{"compound": "bismuth metaphosphate", "space_group": "C2221, no. 20", "system": "n-type conduction", "method": "HSE06 + SOC", "thermoelectric power (TEP) at 600 K with doping of 1e+18 per cubic centimetre [μV/K]": -745, "thermoelectric power (TEP) at 600 K with doping of 1e+19 per cubic centimetre [μV/K]": -547, "thermoelectric power (TEP) at 600 K with doping of 1e+20 per cubic centimetre [μV/K]": -349, "thermoelectric power (TEP) at 600 K with doping of 1e+21 per cubic centimetre [μV/K]": -158}
{"compound": "Sb2OSe2", "space_group": "C2/m, no. 12", "system": "holes in the valence band", "method": "HSE06 + SOC", "thermoelectric power (TEP) at 600 K with doping of 1e+18 per cubic centimetre [μV/K]": 746, "thermoelectric power (TEP) at 600 K with doping of 1e+19 per cubic centimetre [μV/K]": 548, "thermoelectric power (TEP) at 600 K with doping of 1e+20 per cubic centimetre [μV/K]": 350, "thermoelectric power (TEP) at 600 K with doping of 1e+21 per cubic centimetre [μV/K]": 158}
{"compound": "Ag2GeTe3", "space_group": "Cmc21, no. 36", "system": "holes in the valence band", "method": "HSE06 + SOC", "thermoelectric power (TEP) at 600 K with doping of 1e+18 per cubic centimetre [μV/K]": 438, "thermoelectric power (TEP) at 600 K with doping of 1e+19 per cubic centimetre [μV/K]": 321, "thermoelectric power (TEP) at 600 K with doping of 1e+20 per cubic centimetre [μV/K]": 164, "thermoelectric power (TEP) at 600 K with doping of 1e+21 per cubic centimetre [μV/K]": 65}
{"compound": "CdZnTe2", "space_group": "I-42d", "system": "electrons", "method": "r2SCAN + SOC", "thermoelectric power (TEP) at 600 K with doping of 1e+18 per cubic centimetre [μV/K]": -295, "thermoelectric power (TEP) at 600 K with doping of 1e+19 per cubic centimetre [μV/K]": -126}
{"compound": "RhSiTe", "space_group": "P21/c, no. 14", "system": "n-type conduction", "method": "r2SCAN + SOC", "remark": "The undoped crystal's own electrons and holes change the coefficient by 10 μV/K or more up to 10¹⁸ per cm³ at 600 K and up to 10¹⁹ at 900 K, and the second set's often at heavier doping and lower temperature too. Those values, of which some even have their sign reversed, hang on the gap, and on giving electrons and holes the same relaxation time. r2SCAN usually makes a gap too narrow. HSE06 gives these bands a gap of 0.95 eV", "thermoelectric power (TEP) at 600 K with doping of 1e+18 per cubic centimetre [μV/K]": -542, "thermoelectric power (TEP) at 600 K with doping of 1e+19 per cubic centimetre [μV/K]": -403, "thermoelectric power (TEP) at 600 K with doping of 1e+20 per cubic centimetre [μV/K]": -242, "thermoelectric power (TEP) at 600 K with doping of 1e+21 per cubic centimetre [μV/K]": -132}
{"compound": "1:2 ordered perovskite barium magnesium tantalate", "system": "holes in the valence band", "method": "r2SCAN + SOC", "thermoelectric power (TEP) at 600 K with doping of 1e+18 per cubic centimetre [μV/K]": 809, "thermoelectric power (TEP) at 600 K with doping of 1e+19 per cubic centimetre [μV/K]": 611, "thermoelectric power (TEP) at 600 K with doping of 1e+20 per cubic centimetre [μV/K]": 412, "thermoelectric power (TEP) at 600 K with doping of 1e+21 per cubic centimetre [μV/K]": 215}
{"compound": "Ba2LaAg5Se6", "space_group": "C2/m", "system": "holes", "method": "r2SCAN + SOC", "thermoelectric power (TEP) at 600 K with doping of 1e+18 per cubic centimetre [μV/K]": 585, "thermoelectric power (TEP) at 600 K with doping of 1e+19 per cubic centimetre [μV/K]": 388, "thermoelectric power (TEP) at 600 K with doping of 1e+20 per cubic centimetre [μV/K]": 204, "thermoelectric power (TEP) at 600 K with doping of 1e+21 per cubic centimetre [μV/K]": 84}
{"compound": "gray arsenic", "system": "holes in the valence band", "method": "r2SCAN + SOC", "remark": "The undoped crystal's own electrons and holes change the coefficient by 10 μV/K or more up to 10²⁰ per cm³ at 300 K, up to 10²¹ at 600 K and up to 10²¹ at 900 K, and the second set's often at heavier doping and lower temperature too. Those values hang on the overlap, and on giving electrons and holes the same relaxation time. r2SCAN can close a real gap. HSE06 gives these bands no gap", "thermoelectric power (TEP) at 600 K with doping of 1e+18 per cubic centimetre [μV/K]": 18, "thermoelectric power (TEP) at 600 K with doping of 1e+19 per cubic centimetre [μV/K]": 18, "thermoelectric power (TEP) at 600 K with doping of 1e+20 per cubic centimetre [μV/K]": 19, "thermoelectric power (TEP) at 600 K with doping of 1e+21 per cubic centimetre [μV/K]": 21}
{"compound": "Ge8Te7Se", "space_group": "R3m, no. 160", "system": "holes in the valence band", "method": "r2SCAN + SOC", "remark": "The undoped crystal's own electrons and holes change the coefficient by 10 μV/K or more up to 10¹⁸ per cm³ at 600 K and up to 10¹⁹ at 900 K, and the second set's often at heavier doping and lower temperature too. Those values hang on the gap, and on giving electrons and holes the same relaxation time. r2SCAN usually makes a gap too narrow. HSE06 gives these bands a gap of 0.52 eV", "thermoelectric power (TEP) at 600 K with doping of 1e+18 per cubic centimetre [μV/K]": 312, "thermoelectric power (TEP) at 600 K with doping of 1e+19 per cubic centimetre [μV/K]": 382, "thermoelectric power (TEP) at 600 K with doping of 1e+20 per cubic centimetre [μV/K]": 203, "thermoelectric power (TEP) at 600 K with doping of 1e+21 per cubic centimetre [μV/K]": 57}
{"compound": "orthorhombic perovskite barium zirconium sulfide", "system": "holes in the valence band", "method": "HSE06 + SOC", "thermoelectric power (TEP) at 600 K with doping of 1e+18 per cubic centimetre [μV/K]": 733, "thermoelectric power (TEP) at 600 K with doping of 1e+19 per cubic centimetre [μV/K]": 535, "thermoelectric power (TEP) at 600 K with doping of 1e+20 per cubic centimetre [μV/K]": 343, "thermoelectric power (TEP) at 600 K with doping of 1e+21 per cubic centimetre [μV/K]": 169}
{"compound": "chalcopyrite AlGaAs2", "system": "holes in the valence band", "method": "r2SCAN + SOC", "thermoelectric power (TEP) at 600 K with doping of 1e+18 per cubic centimetre [μV/K]": 581, "thermoelectric power (TEP) at 600 K with doping of 1e+19 per cubic centimetre [μV/K]": 385, "thermoelectric power (TEP) at 600 K with doping of 1e+20 per cubic centimetre [μV/K]": 204, "thermoelectric power (TEP) at 600 K with doping of 1e+21 per cubic centimetre [μV/K]": 87}
{"compound": "zinc germanium nitride", "space_group": "P21/c, no. 14", "system": "holes in the valence band", "method": "r2SCAN + SOC", "thermoelectric power (TEP) at 600 K with doping of 1e+18 per cubic centimetre [μV/K]": 720, "thermoelectric power (TEP) at 600 K with doping of 1e+19 per cubic centimetre [μV/K]": 521, "thermoelectric power (TEP) at 600 K with doping of 1e+20 per cubic centimetre [μV/K]": 325, "thermoelectric power (TEP) at 600 K with doping of 1e+21 per cubic centimetre [μV/K]": 146}
{"compound": "cubic yttrium oxide", "space_group": "Ia-3, no. 206", "system": "holes in the valence band", "method": "HSE06 + SOC", "thermoelectric power (TEP) at 600 K with doping of 1e+18 per cubic centimetre [μV/K]": 803, "thermoelectric power (TEP) at 600 K with doping of 1e+19 per cubic centimetre [μV/K]": 605, "thermoelectric power (TEP) at 600 K with doping of 1e+20 per cubic centimetre [μV/K]": 406, "thermoelectric power (TEP) at 600 K with doping of 1e+21 per cubic centimetre [μV/K]": 206}
{"compound": "CaAgAlF6", "space_group": "P-31c", "system": "holes", "method": "HSE06 + SOC", "remark": "The holes are so heavy that they may hop rather than move in bands, which the calculation assumes", "thermoelectric power (TEP) at 600 K with doping of 1e+18 per cubic centimetre [μV/K]": 852, "thermoelectric power (TEP) at 600 K with doping of 1e+19 per cubic centimetre [μV/K]": 653, "thermoelectric power (TEP) at 600 K with doping of 1e+20 per cubic centimetre [μV/K]": 455, "thermoelectric power (TEP) at 600 K with doping of 1e+21 per cubic centimetre [μV/K]": 255}
{"compound": "thorium nitride chloride", "space_group": "P4/nmm, no. 129", "system": "holes in the valence band", "method": "r2SCAN + SOC", "thermoelectric power (TEP) at 600 K with doping of 1e+18 per cubic centimetre [μV/K]": 770, "thermoelectric power (TEP) at 600 K with doping of 1e+19 per cubic centimetre [μV/K]": 571, "thermoelectric power (TEP) at 600 K with doping of 1e+20 per cubic centimetre [μV/K]": 373, "thermoelectric power (TEP) at 600 K with doping of 1e+21 per cubic centimetre [μV/K]": 178}
{"compound": "wolframite-type gallium tantalate", "space_group": "P2/c, no. 13", "system": "holes in the valence band", "method": "r2SCAN + SOC", "thermoelectric power (TEP) at 600 K with doping of 1e+18 per cubic centimetre [μV/K]": 848, "thermoelectric power (TEP) at 600 K with doping of 1e+19 per cubic centimetre [μV/K]": 649, "thermoelectric power (TEP) at 600 K with doping of 1e+20 per cubic centimetre [μV/K]": 451, "thermoelectric power (TEP) at 600 K with doping of 1e+21 per cubic centimetre [μV/K]": 256}
{"compound": "GaInAg2Te2Se2", "space_group": "C2, no. 5", "system": "holes in the valence band", "method": "HSE06 + SOC", "thermoelectric power (TEP) at 600 K with doping of 1e+18 per cubic centimetre [μV/K]": 580, "thermoelectric power (TEP) at 600 K with doping of 1e+19 per cubic centimetre [μV/K]": 384, "thermoelectric power (TEP) at 600 K with doping of 1e+20 per cubic centimetre [μV/K]": 205, "thermoelectric power (TEP) at 600 K with doping of 1e+21 per cubic centimetre [μV/K]": 77}
{"compound": "K3Rh(C2O4)2Cl2·4H2O", "space_group": "C2/m, no. 12", "system": "n-type conduction", "method": "r2SCAN + SOC", "remark": "The electrons are so heavy that they may hop rather than move in bands, which the calculation assumes", "thermoelectric power (TEP) at 600 K with doping of 1e+18 per cubic centimetre [μV/K]": -744, "thermoelectric power (TEP) at 600 K with doping of 1e+19 per cubic centimetre [μV/K]": -546, "thermoelectric power (TEP) at 600 K with doping of 1e+20 per cubic centimetre [μV/K]": -346, "thermoelectric power (TEP) at 600 K with doping of 1e+21 per cubic centimetre [μV/K]": -132}
{"compound": "Ga2SbS4", "space_group": "P4/nnc, no. 126", "system": "n-type conduction", "method": "r2SCAN + SOC", "thermoelectric power (TEP) at 600 K with doping of 1e+18 per cubic centimetre [μV/K]": -718, "thermoelectric power (TEP) at 600 K with doping of 1e+19 per cubic centimetre [μV/K]": -520, "thermoelectric power (TEP) at 600 K with doping of 1e+20 per cubic centimetre [μV/K]": -321, "thermoelectric power (TEP) at 600 K with doping of 1e+21 per cubic centimetre [μV/K]": -120}
{"compound": "Li2O2", "space_group": "C2/m", "system": "holes", "method": "HSE06 + SOC", "thermoelectric power (TEP) at 600 K with doping of 1e+18 per cubic centimetre [μV/K]": 803, "thermoelectric power (TEP) at 600 K with doping of 1e+19 per cubic centimetre [μV/K]": 605, "thermoelectric power (TEP) at 600 K with doping of 1e+20 per cubic centimetre [μV/K]": 408, "thermoelectric power (TEP) at 600 K with doping of 1e+21 per cubic centimetre [μV/K]": 227}
{"compound": "TiGeO4", "space_group": "I-4m2, no. 119", "system": "n-type conduction", "method": "r2SCAN + SOC", "thermoelectric power (TEP) at 600 K with doping of 1e+18 per cubic centimetre [μV/K]": -676, "thermoelectric power (TEP) at 600 K with doping of 1e+19 per cubic centimetre [μV/K]": -477, "thermoelectric power (TEP) at 600 K with doping of 1e+20 per cubic centimetre [μV/K]": -279, "thermoelectric power (TEP) at 600 K with doping of 1e+21 per cubic centimetre [μV/K]": -91}
{"compound": "KLYF", "space_group": "P21/c, no. 14", "system": "holes in the valence band", "method": "r2SCAN + SOC", "remark": "The holes are so heavy that they may hop rather than move in bands, which the calculation assumes", "thermoelectric power (TEP) at 600 K with doping of 1e+18 per cubic centimetre [μV/K]": 833, "thermoelectric power (TEP) at 600 K with doping of 1e+19 per cubic centimetre [μV/K]": 634, "thermoelectric power (TEP) at 600 K with doping of 1e+20 per cubic centimetre [μV/K]": 436, "thermoelectric power (TEP) at 600 K with doping of 1e+21 per cubic centimetre [μV/K]": 235}
{"compound": "potassium sodium indium arsenide (K2NaInAs2)", "space_group": "Ibam, no. 72", "system": "holes in the valence band", "method": "r2SCAN + SOC", "remark": "The undoped crystal's own electrons and holes change the coefficient by 10 μV/K or more up to 10¹⁸ per cm³ at 900 K, and the second set's often at heavier doping and lower temperature too. Those values hang on the gap, and on giving electrons and holes the same relaxation time. r2SCAN usually makes a gap too narrow. HSE06 gives these bands a gap of 1.37 eV", "thermoelectric power (TEP) at 600 K with doping of 1e+18 per cubic centimetre [μV/K]": 649, "thermoelectric power (TEP) at 600 K with doping of 1e+19 per cubic centimetre [μV/K]": 451, "thermoelectric power (TEP) at 600 K with doping of 1e+20 per cubic centimetre [μV/K]": 257, "thermoelectric power (TEP) at 600 K with doping of 1e+21 per cubic centimetre [μV/K]": 99}
{"compound": "ScInSnF6", "space_group": "P3m1", "system": "electrons", "method": "HSE06 + SOC", "thermoelectric power (TEP) at 600 K with doping of 1e+18 per cubic centimetre [μV/K]": -593, "thermoelectric power (TEP) at 600 K with doping of 1e+19 per cubic centimetre [μV/K]": -397, "thermoelectric power (TEP) at 600 K with doping of 1e+20 per cubic centimetre [μV/K]": -218, "thermoelectric power (TEP) at 600 K with doping of 1e+21 per cubic centimetre [μV/K]": -113}